compound & symmetry & case & functional & remark & result \\
\hline
IrO$_{2}$ & P4$_{2}$/mnm & migration of the P interstitial, along the slowest direction, in the (001) plane & r²SCAN+rVV10 + harmonic transition-state theory on rescaled r²SCAN geometries and vibrations & not checked against measurements; one saddle of the network is mostly a move of host atoms, with an assumed prefactor; most of the impurity would be trapped at vacancies, so a measured diffusivity would be lower; reaching this path from the most stable site may cost more & log10 of the diffusivity in m²/s (100 °C) -45.7; log10 of the diffusivity in m²/s (400 °C) -28.1; log10 of the diffusivity in m²/s (800 °C) -19.8; activation energy of diffusion (Arrhenius slope at 400 °C) 2.94 eV; log10 of the diffusion prefactor D0 in m²/s (400 °C) -6.0 \\
TiAl & P4/mmm & migration of the Cl interstitial, parallel to [001], where diffusion is fastest & r²SCAN+rVV10 + harmonic transition-state theory on rescaled r²SCAN geometries and vibrations & not checked against measurements; run without spin, though r2SCAN would give the crystal moments; most of the impurity would be trapped at vacancies, so a measured diffusivity would be lower & log10 of the diffusivity in m²/s (100 °C) -28.8; log10 of the diffusivity in m²/s (400 °C) -18.4; log10 of the diffusivity in m²/s (800 °C) -13.7; activation energy of diffusion (Arrhenius slope at 400 °C) 1.71 eV; log10 of the diffusion prefactor D0 in m²/s (400 °C) -5.6 \\
added helium atom in amorphous TiN & - & mean across supercells, quantum tunneling not included & PBEsol + harmonic transition-state theory on rescaled r²SCAN geometries and vibrations & not checked against measurements; for H in metallic glasses such barriers are mostly above the measured ones; a learned potential made the glass; may be off by several orders of magnitude & log10 of the diffusivity in m²/s (25 °C) -41.6; log10 of the diffusivity in m²/s (100 °C) -34.6; log10 of the diffusivity in m²/s (400 °C) -22.2 \\
WC & P$\bar{6}$m2 & migration of the P interstitial, in its stable configuration P displaces C and occupies its site, in the direction of fastest diffusion, which lies in the (001) plane & PBEsol + harmonic transition-state theory on rescaled r²SCAN geometries and vibrations & not checked against measurements; the small cell strains the interstitial, raising its energy; the small cell strains the saddle, raising its energy; the barrier within one plane is at rougher settings; one saddle of the network is mostly a move of host atoms, with an assumed prefactor; one hop wasn't confirmed by a DFT saddle, so a barrier may be higher; most of the impurity would be trapped at vacancies, so a measured diffusivity would be lower & log10 of the diffusivity in m²/s (100 °C) -31.3; log10 of the diffusivity in m²/s (400 °C) -20.5; log10 of the diffusivity in m²/s (800 °C) -15.5; activation energy of diffusion (Arrhenius slope at 400 °C) 1.79 eV; log10 of the diffusion prefactor D0 in m²/s (400 °C) -7.1 \\